| Crystal | Symmetry | Functional | Result |
|---|---|---|---|
| tetragonal Al2 Cu1 Ru1 | No. 123 | DFT-r2SCAN | states at the Fermi level per eV per atom of its element (Ru 4d) 0.63; states at the Fermi level per eV per atom of its element (Cu 3d) 0.11; states at the Fermi level per eV per atom of its element (Al 3p) 0.22 |
| tetragonal Ag1 Au3 Ge4 Sr2 | No. 115 | DFT-r2SCAN | states at the Fermi level per eV per atom of its element (Sr 4d) 0.30; states at the Fermi level per eV per atom of its element (Ag 4d) 0.096; states at the Fermi level per eV per atom of its element (Au 5d) 0.12; states at the Fermi level per eV per atom of its element (Ge 4s) 0.057; states at the Fermi level per eV per atom of its element (Ge 4p) 0.49 |
| orthorhombic B2 Mg1 Rh2 | No. 70 | DFT-r2SCAN | states at the Fermi level per eV per atom of its element (Rh 4d) 0.054; states at the Fermi level per eV per atom of its element (B 2p) 0.073 |
| orthorhombic Al4 Ni1 Pd1 Y2 | No. 38 | DFT-r2SCAN | states at the Fermi level per eV per atom of its element (Y 4d) 0.64; states at the Fermi level per eV per atom of its element (Ni 3d) 0.26; states at the Fermi level per eV per atom of its element (Pd 4d) 0.10; states at the Fermi level per eV per atom of its element (Al 3p) 0.27 |